Simulation summary

formula  symmetry  system  functional  result
RbNiO6I  P312, No. 149  -  HSE06  lattice constant c 6.471 Å; density 4.455 g/cm³; mean distance to the nearest neighbour 1.978 Å; shortest distance from Rb to its first shell of neighbours 2.878 Å; longest distance from Rb to its first shell of neighbours 2.878 Å
Ta11W  Cmmm, No. 65  biaxial ε_∥ = +4.5%, (001) plane  PBEsol  density of states within about 0.4 eV of the Fermi level 1.240 states/eV per atom; energy relative to the unstrained cell 49.36 meV/atom; mean in-plane stress, positive in tension 8.450 GPa
CaAuIn3  I4mm  -  WC  density of states within about 0.2 eV of the Fermi level 0.339 states/eV per atom
Ni3Sn  P63/mmc  +2% uniaxial strain along [0001], other dimensions held  PBEsol  density of states within about 0.2 eV of the Fermi level 0.626 states/eV per atom; energy relative to the unstrained cell 4.800 meV/atom; uniaxial stress, positive in tension 6.170 GPa